* Au3CuSn4 intermetallic in P-3m1: r²SCAN+SOC density of states within about 0.4 eV of the Fermi level 0.340 states/eV per atom
* AlB2-type chromium diboride in P6/mmm, substitutional Ti impurity at the Cr site, on 1 of 8 sublattice sites: LDA (remark: doubtful) substitution energy -2.28 eV
* Na4MoN2O2 in P-1: HSE06 calculated band gap 3.48 eV
* kaliochalcite (KH3Cu2S2O10), neutral native S interstitial, supercell size: 36 atoms: HSE06 calculated gap between filled and empty levels 2.196 eV, net spin moment of the cell 4 μB, largest spin moment on one atom 0.800 μB
* Al6P5As in C222, substitutional Ge impurity at the Al site (next to 4 P), 4.17% Ge doping: HSE06 (remark: doubtful) net spin moment of the cell 0.250 μB, largest spin moment on one atom 0.033 μB
* HfRhPtAl intermetallic in I-4m2, substitutional Si impurity at the Al site, on 1 of 8 sublattice sites: PBEsol density of states within about 0.4 eV of the Fermi level 0.472 states/eV per atom
* PbSn2ZnS4 in Cm, neutral S vacancy (site 4 of 4), 32-atom cell, from the pure elements: PBEsol+D3(BJ) (remark: doubtful: it includes the strain energy of another functional's geometry) formation energy 2.66 eV
* Cd2ZnS2Te (11-20) surface in P3m1, slab thickness = 8.3 Å: r2SCAN ionization energy 5.67 eV